interstitial O near the interface of SiO2 on 4H-SiC(1-100), 0.0 Å into the 4H-SiC from interface 2, bonded to 1 C + 1 Si at charge +1, bonded to 2 Si at charge -2
functional: TASK
remark: one site in one model; its rebonding leaves an atom further out short of a bond; its depth differs with its charge; the same calculation in HSE06 missed its lab check
effective correlation energy U for defect charge q = 0: 1.87 eV